We ran GGA-PBE on PZT 50/50 (Pb₂ZrTiO₆) (space group Pmm2) (+2% uniaxial strain parallel to [001]) and found that its lattice parameter a is 4.013 Å, its unit-cell edge length b is 7.951 Å, its c is 4.541 Å, its crystal density is 7.444 g/cm³, its nearest-neighbor distance averaged over all atoms is 2.041 Å and its minimum first-shell distance around Pb is 2.487 Å. When Hf3Ti2N5 (space group R-3m) (-2% uniaxial strain along [0001]) is calculated with GGA-PBE, the lattice parameter a is 3.160 Å, the c is 37.44 Å, the crystal density is 10.79 g/cm³, the nearest-neighbor distance averaged over all atoms is 2.201 Å, the minimum first-shell distance around Ti is 2.145 Å and the distance from Ti to its farthest first-shell neighbor is 2.203 Å. When Pb2NbSnO6 (space group P4/mmm) is calculated with GGA-PBEsol, the lattice parameter a is 4.077 Å, the c is 8.152 Å, the crystal density is 8.850 g/cm³ and the nearest-neighbor distance averaged over all atoms is 2.182 Å. We ran GGA-PBE on NiCu (space group Cmmm) (at 9 GPa) and found that its lattice parameter a is 2.585 Å, its unit-cell edge length b is 4.088 Å, its c is 4.103 Å, its crystal density is 9.361 g/cm³, its nearest-neighbor distance averaged over all atoms is 2.419 Å and its minimum first-shell distance around Ni is 2.419 Å. We ran GGA-PBEsol on ordered Si₀.₆₂₅Ge₀.₃₇₅ (space group P4̄3m) (under an applied pressure of 1.5 GPa) and found that its lattice parameter a is 5.481 Å, its crystal density is 3.614 g/cm³, its nearest-neighbor distance averaged over all atoms is 2.362 Å, its minimum first-shell distance around Si is 2.350 Å, its distance from Si to its farthest first-shell neighbor is 2.381 Å and its relative volume change is -1.673 %. When Ca2TaSnO6 (space group P4/mmm) (at 2.5 GPa) is calculated with DFT-LDA, the lattice parameter a is 5.613 Å, the c is 3.957 Å, the crystal density is 6.337 g/cm³ and the nearest-neighbor distance averaged over all atoms is 2.143 Å. We ran GGA-PBE on ordered CsCl₀.₅Br₀.₅ (space group P4/mmm) and found that its lattice parameter a is 4.297 Å, its c is 8.610 Å, its crystal density is 3.981 g/cm³ and its nearest-neighbor distance averaged over all atoms is 3.704 Å. We ran rev-vdW-DF2 on As₂CrNiSe₆ (space group C2) (under an applied pressure of 2 GPa) and found that its lattice parameter a is 6.429 Å, its unit-cell edge length b is 11.12 Å, its c is 6.192 Å, its crystal density is 5.835 g/cm³, its nearest-neighbor distance averaged over all atoms is 2.443 Å and its minimum first-shell distance around Ni is 2.403 Å. When Pr2V6AsP4 (space group I4/mmm) is calculated with GGA-PBE, the lattice parameter a is 3.800 Å and the c is 30.62 Å. When CoMnNiPd (space group Pmm2) ((001)-plane biaxial strain: -3%) is calculated with GGA-PBE, the lattice parameter a is 2.601 Å, the unit-cell edge length b is 3.498 Å, the c is 5.456 Å, the crystal density is 9.332 g/cm³, the nearest-neighbor distance averaged over all atoms is 2.501 Å and the minimum first-shell distance around Pd is 2.601 Å. When InGaTe2 (space group I222) (-1% uniaxial strain along [100]) is calculated with GGA-PBE, the lattice parameter a is 6.915 Å, the unit-cell edge length b is 8.397 Å, the c is 8.479 Å, the crystal density is 5.932 g/cm³, the nearest-neighbor distance averaged over all atoms is 2.899 Å and the minimum first-shell distance around Ga is 2.688 Å. We ran r2SCAN meta-GGA on klockmannite CuSe (space group P63/mmc) (+0.75% biaxial strain in the (0001) plane) and found that its lattice parameter a is 4.017 Å, its c is 17.29 Å, its crystal density is 5.877 g/cm³, its nearest-neighbor distance averaged over all atoms is 2.377 Å, its minimum first-shell distance around Se is 2.319 Å and its distance from Se to its farthest first-shell neighbor is 2.472 Å. As measured, unstrained CuSe (klockmannite (α), P63/mmc) has a density of 5.99 g/cm³. As measured, unstrained CuSe (klockmannite, P63/mmc) has a = 3.93, c = 17.22 Å.